When Al2Ni in C2/m, #12 (-0.75% biaxial strain parallel to (001)) is calculated with PBE, the density of states N(E) averaged over approximately EF ± 0.2 eV is 0.338 states/eV per atom.

We ran PBE+D3(BJ) on fcc Cu (at 10 GPa) and found that its density of states N(E) averaged over approximately EF ± 0.2 eV is 0.285 states/eV per atom and its average electron speed at the Fermi level is 11.20 10⁵ m/s.

We ran WC on MoW6Ta in P2/m, #10 (under biaxial strain of +2% in the (001) plane, other dimensions fixed) and found that its density of states N(E) averaged over approximately EF ± 0.2 eV is 0.430 states/eV per atom.

When L12 Ni3Fe in Pm-3m is calculated with PBE, the density of states N(E) averaged over approximately EF ± 0.2 eV is 0.731 states/eV per atom, the spin polarization near the Fermi level is -57.71 % and the maximum local spin moment is 2.826 Bohr magnetons. As measured, it has an ordered moment of 2.97 μB (Cu3Au type (L1_2), for Fe, 298 K, neutron diffraction and magnetization).

When Pd2Co3Ge2Si3 in Cmmm, #65 (at 2 GPa) is calculated with rev-vdW-DF2, the density of states N(E) averaged over approximately EF ± 0.2 eV is 0.519 states/eV per atom.

When A15 Cr3Si is calculated with PBEsol, the density of states N(E) averaged over approximately EF ± 0.2 eV is 0.690 states/eV per atom.

We ran WC on Pt4SiGe3 in Pm and found that its density of states N(E) averaged over approximately EF ± 0.2 eV is 0.249 states/eV per atom.

When CuBiO2 in P4mm is calculated with r2SCAN+D4, the density of states N(E) averaged over approximately EF ± 0.2 eV is 0.174 states/eV per atom and the average electron speed at the Fermi level is 5.275 10⁵ m/s.

We ran WC on osbornite (TiN) (at the lattice parameters of GaN) and found that its density of states N(E) averaged over approximately EF ± 0.2 eV is 0.418 states/eV per atom, its average electron speed at the Fermi level is 7.099 10⁵ m/s, its shear modulus (VRH average) is 186.5 GPa, its isotropic Young's modulus in the Voigt–Reuss–Hill (VRH) scheme is 453.8 GPa, its elastic stiffness c11 is 562.9 GPa and its elastic stiffness c12 is 119.1 GPa. In the lab, unstrained TiN (Fm-3m) shows a Young's modulus of 340 GPa. In the lab, unstrained TiN (cubic, Fm-3m) shows a shear modulus of 192 GPa, a C11 of 631 GPa and a C12 of 165 GPa.

We ran PBEsol on Si5C3 in Cm, #8 (-0.8% biaxial strain parallel to (001)) and found that its density of states N(E) averaged over approximately EF ± 0.2 eV is 0.121 states/eV per atom, its E_strained − E_unstrained is 1.539 meV per atom and its average in-plane normal stress (+ tensile, − compressive) is -2.320 GPa.

We ran r²SCAN on Fe2BaP2 in I4/mmm, #139 and found that its density of states N(E) averaged over approximately EF ± 0.2 eV is 0.492 states/eV per atom.

When Si3C2 in Imm2, #44 is calculated with rev-vdW-DF2, the density of states N(E) averaged over approximately EF ± 0.2 eV is 0.137 states/eV per atom.

When Re4KRbAs4 in C2/m, #12 (+0.5% biaxial strain parallel to (010)) is calculated with LDA, the density of states N(E) averaged over approximately EF ± 0.2 eV is 0.513 states/eV per atom.

When RuSi2 in Fm-3m, #225 is calculated with PBEsol, the density of states N(E) averaged over approximately EF ± 0.2 eV is 0.747 states/eV per atom and the average electron speed at the Fermi level is 5.576 10⁵ m/s.

When Co6MoW in P-6m2, #187 (+0.5% biaxial strain parallel to (0001)) is calculated with PBEsol, the density of states N(E) averaged over approximately EF ± 0.2 eV is 0.769 states/eV per atom, the spin polarization near the Fermi level is -5.97 %, the maximum local spin moment is 0.328 Bohr magnetons, the E_strained − E_unstrained is 0.909 meV per atom and the average in-plane normal stress (+ tensile, − compressive) is 3.015 GPa.

When InGe2N in P63/mmc, #194 is calculated with PBE (remark: doubtful), the density of states N(E) averaged over approximately EF ± 0.2 eV is 0.323 states/eV per atom.